First-principles data

With r2SCAN+rVV10, we obtain for the ZnGa2O4(100)/WN(10-12) interface (remark: carriers leaked into the film; an idealized interface; this method failed its lab check) an inverse interface capacitance with relaxed ions of 0.4 m²/F and an added equivalent oxide thickness with relaxed ions of 0.1 Å. With r2SCAN+rVV10, we obtain for the trigonal Si3N4(10-10)/Mo(110) interface (remark: an idealized interface; this method failed its lab check) an inverse interface capacitance with relaxed ions of -0.6 m²/F and an added equivalent oxide thickness with relaxed ions of -0.2 Å. Calculations on P41212 SiO2(101) on monolayer ZrS2 with r2SCAN+rVV10 (remark: an idealized interface; this method failed its lab check) yield an inverse interface capacitance with relaxed ions of 0.6 m²/F and an added equivalent oxide thickness with relaxed ions of 0.2 Å. With r2SCAN+rVV10, we obtain for the cubic HfO2(111)/single-layer MoS2 interface (remark: it rests on a soft mode; an idealized interface; this method failed its lab check) an inverse interface capacitance with relaxed ions of 10.8 m²/F and an added equivalent oxide thickness with relaxed ions of 3.7 Å. Calculations on the LaOBr(001)/Cu(100) interface with r2SCAN+rVV10 (remark: an idealized interface; this method failed its lab check) yield an inverse interface capacitance with relaxed ions of 1.0 m²/F and an added equivalent oxide thickness with relaxed ions of 0.3 Å. Calculations on the PbZrO3(001) (distorted by relaxation)/Ag(100) interface with r2SCAN+rVV10 (remark: it rests on a soft mode; an idealized interface; this method failed its lab check) yield an inverse interface capacitance with relaxed ions of 0.7 m²/F and an added equivalent oxide thickness with relaxed ions of 0.2 Å. Calculations on the SrTiO3(110) (distorted by relaxation)/single-layer MoS2 interface with r2SCAN+rVV10 (remark: it rests on a soft mode; an idealized interface; this method failed its lab check) yield an inverse interface capacitance with relaxed ions of 8.9 m²/F and an added equivalent oxide thickness with relaxed ions of 3.1 Å. With r2SCAN+rVV10, we obtain for Fm-3m HfO2(110), distorted by relaxation, on Fm-3m Ag(110) (remark: it rests on a soft mode; an idealized interface; this method failed its lab check) an inverse interface capacitance with relaxed ions of 1.6 m²/F and an added equivalent oxide thickness with relaxed ions of 0.6 Å. Calculations on P63mc BeO(11-20) on P-6m2 WC(10-10) with r2SCAN+rVV10 (remark: an idealized interface; this method failed its lab check) yield an inverse interface capacitance with relaxed ions of -1.0 m²/F and an added equivalent oxide thickness with relaxed ions of -0.4 Å. Calculations on the MgAl2O4(100)/Pd(100) interface with r2SCAN+rVV10 (remark: an idealized interface; this method failed its lab check) yield an inverse interface capacitance with relaxed ions of -1.4 m²/F and an added equivalent oxide thickness with relaxed ions of -0.5 Å. Calculations on the cubic HfO2(110) (distorted by relaxation)/NiAl(110) interface with r2SCAN+rVV10 (remark: it rests on a soft mode; an idealized interface; this method failed its lab check) yield an inverse interface capacitance with relaxed ions of 1.2 m²/F and an added equivalent oxide thickness with relaxed ions of 0.4 Å. With r2SCAN+rVV10, we obtain for Pca21 ZrO2(110) on Fm-3m Pt(111) (remark: an idealized interface; this method failed its lab check) an inverse interface capacitance with relaxed ions of 0.5 m²/F and an added equivalent oxide thickness with relaxed ions of 0.2 Å. Calculations on the SiO2(101) [P41212]/single-layer HfSe2 interface, which rearranged with r2SCAN+rVV10 (remark: an idealized interface; this method failed its lab check) yield an inverse interface capacitance with relaxed ions of -0.3 m²/F and an added equivalent oxide thickness with relaxed ions of -0.1 Å. With r2SCAN+rVV10, we obtain for the MgAl2O4(100)/Ni(100) interface (remark: an idealized interface; this method failed its lab check) an inverse interface capacitance with relaxed ions of 0.4 m²/F and an added equivalent oxide thickness with relaxed ions of 0.2 Å. With r2SCAN+rVV10, we obtain for the Ca(OH)2(0001)/TiC(100) interface (remark: an idealized interface; this method failed its lab check) an inverse interface capacitance with relaxed ions of -4.8 m²/F and an added equivalent oxide thickness with relaxed ions of -1.7 Å. Calculations on the MgO(100)/WSi2(001) interface with r2SCAN+rVV10 (remark: an idealized interface; this method failed its lab check) yield an inverse interface capacitance with relaxed ions of 0.2 m²/F and an added equivalent oxide thickness with relaxed ions of 0.1 Å. With r2SCAN+rVV10, we obtain for the trigonal La2O3(0001)/Mo2N(101) interface (remark: an idealized interface; this method failed its lab check) an inverse interface capacitance with relaxed ions of 0.0 m²/F and an added equivalent oxide thickness with relaxed ions of 0.0 Å. Calculations on the MgO(100)/Pd(100) interface with r2SCAN+rVV10 (remark: an idealized interface; this method failed its lab check) yield an inverse interface capacitance with relaxed ions of -0.8 m²/F and an added equivalent oxide thickness with relaxed ions of -0.3 Å. With r2SCAN+rVV10, we obtain for the CaZrO3(100)/single-layer MoS2 interface (remark: an idealized interface; this method failed its lab check) an inverse interface capacitance with relaxed ions of 5.9 m²/F and an added equivalent oxide thickness with relaxed ions of 2.0 Å. Calculations on the monoclinic Al2O3(100)/Ag(100) interface with r2SCAN+rVV10 (remark: an idealized interface; this method failed its lab check) yield an inverse interface capacitance with relaxed ions of 1.7 m²/F and an added equivalent oxide thickness with relaxed ions of 0.6 Å. Calculations on the ScAl3N4(010)/single-layer MoS2 interface with r2SCAN+rVV10 (remark: an idealized interface; this method failed its lab check) yield an inverse interface capacitance with relaxed ions of 3.6 m²/F and an added equivalent oxide thickness with relaxed ions of 1.2 Å. With r2SCAN+rVV10, we obtain for the La2Si2O7(001)/Fe(100) interface (remark: an idealized interface; this method failed its lab check) an inverse interface capacitance with relaxed ions of 1.0 m²/F and an added equivalent oxide thickness with relaxed ions of 0.3 Å. Calculations on the Mg(OH)2(0001)/hexagonal Co(0001) interface with r2SCAN+rVV10 (remark: an idealized interface; this method failed its lab check) yield an inverse interface capacitance with relaxed ions of -0.7 m²/F and an added equivalent oxide thickness with relaxed ions of -0.2 Å. Calculations on the LaOF(001)/Al(100) interface with r2SCAN+rVV10 (remark: an idealized interface; this method failed its lab check) yield an inverse interface capacitance with relaxed ions of 1.1 m²/F and an added equivalent oxide thickness with relaxed ions of 0.4 Å. Calculations on F-43m BN(110) on Fm-3m Au(110) with r2SCAN+rVV10 (remark: an idealized interface; this method failed its lab check) yield an inverse interface capacitance with relaxed ions of -1.5 m²/F and an added equivalent oxide thickness with relaxed ions of -0.5 Å. Calculations on the Y2SiO5(11-1)/Pd(111) interface with r2SCAN+rVV10 (remark: an idealized interface; this method failed its lab check) yield an inverse interface capacitance with relaxed ions of 0.1 m²/F and an added equivalent oxide thickness with relaxed ions of 0.0 Å. Calculations on the cubic HfO2(110) (distorted by relaxation)/Ti(0001) interface with r2SCAN+rVV10 (remark: it rests on a soft mode; an idealized interface; this method failed its lab check) yield an inverse interface capacitance with relaxed ions of -0.3 m²/F and an added equivalent oxide thickness with relaxed ions of -0.1 Å. Calculations on the rhombohedral Ga2O3(01-12)/NiSi(001) interface with r2SCAN+rVV10 (remark: an idealized interface; this method failed its lab check) yield an inverse interface capacitance with relaxed ions of -1.2 m²/F and an added equivalent oxide thickness with relaxed ions of -0.4 Å. With r2SCAN+rVV10, we obtain for the rhombohedral Al2O3(01-12)/cubic TaN(100) interface (remark: an idealized interface; this method failed its lab check) an inverse interface capacitance with relaxed ions of -1.1 m²/F and an added equivalent oxide thickness with relaxed ions of -0.4 Å. Calculations on the cubic HfO2(111) (distorted by relaxation)/Mo2N(001) interface with r2SCAN+rVV10 (remark: it rests on a soft mode; an idealized interface; this method failed its lab check) yield an inverse interface capacitance with relaxed ions of -0.2 m²/F and an added equivalent oxide thickness with relaxed ions of -0.1 Å. With r2SCAN+rVV10, we obtain for the Zr3GeO8(001)/NiSi(001) interface (remark: an idealized interface; this method failed its lab check) an inverse interface capacitance with relaxed ions of -2.0 m²/F and an added equivalent oxide thickness with relaxed ions of -0.7 Å. Calculations on the trigonal SiO2(10-10)/WC(11-20) interface with r2SCAN+rVV10 (remark: an idealized interface; this method failed its lab check) yield an inverse interface capacitance with relaxed ions of -1.6 m²/F and an added equivalent oxide thickness with relaxed ions of -0.5 Å.